DFT results

| formula | functional | work of separation [J/m2] | shortest film–substrate distance [Å] | interface dipole potential step ΔV [eV] |
|---|---|---|---|---|
| tetragonal BaHfN2(001) on cubic BeTe(110) | r²SCAN+rVV10 | 0.307 | 3.62 | -1.39 |